DFT results

ordered BeS0.5Se0.5 (space group P-4m2), 2 GPa / r2SCAN meta-GGA / volumetric change: -2.152 %
GaAlNAs (space group P3m1), 3 GPa / r2SCAN meta-GGA / volumetric change: -2.792 %